Calculated properties

crystal; space group; method; calculated bandgap energy [eV]
AgAl₃; Pmmn, no. 59; DFT-LDA; 0.00
GeCl2F3I; Cmce; MS0; 2.40